First-principles data

[PBE0-D3(BJ)//ωB97X-D3(BJ)] gaseous Rh(iPr-amd)(CO)2, name: dicarbonyl(N,N'-diisopropylacetamidinato)rhodium (remark: not checked against measurements): vertical ionization energy = 7.28 eV, adiabatic ionization energy = 6.95 eV, adiabatic electron affinity = 0.42 eV, anion vertical detachment energy = 1.39 eV
[r2SCAN-D4//ωB97X-D3(BJ)] gaseous MoO2Br, name: bromodioxomolybdenum (remark: not checked against measurements): vertical ionization energy = 9.35 eV, adiabatic ionization energy = 9.08 eV, vertical electron affinity = 2.01 eV
[CCSD(T)//ωB97X-D3(BJ)] gaseous ZnBr, name: zinc monobromide (remark: not checked against measurements): vertical ionization energy = 8.73 eV, adiabatic ionization energy = 8.64 eV, vertical electron affinity = 1.99 eV, adiabatic electron affinity = 2.24 eV, anion vertical detachment energy = 2.70 eV
[PBE0-D3(BJ)//ωB97X-D3(BJ)] gaseous RhOF, name: fluorooxorhodium (remark: not checked against measurements): vertical ionization energy = 10.58 eV, adiabatic ionization energy = 10.22 eV, vertical electron affinity = 2.57 eV, adiabatic electron affinity = 2.68 eV, anion vertical detachment energy = 2.87 eV